First-principles data

BiGdNi in F-43m, no. 216
functional: r2SCAN meta-GGA
shear modulus: 51.8 GPa
Young's modulus: 129 GPa
Poisson ratio: 0.25
density: 10.3 g/cm³
hydrostatic bulk modulus: 85.4 GPa
universal anisotropy index: 0.36

C₄₀H₂₈O₂P₂ in P-1, no. 2
functional: r2SCAN+rVV10
formation energy: -0.06 eV per atom

Bi4MnTe7 in C2/m
functional: r2SCAN+rVV10
electron mass (along b): 0.12 m_e
electron mass (at 8° from a): 0.23 m_e
electron mass (at 8° from the normal to the ab plane): 0.68 m_e

KSmIn2I6 in R3
functional: r2SCAN+rVV10
remark: 4f levels left out
theoretical least direct gap: 2.70 eV
theoretical band gap with spin-orbit coupling: 2.56 eV
theoretical least direct gap with spin-orbit coupling: 2.62 eV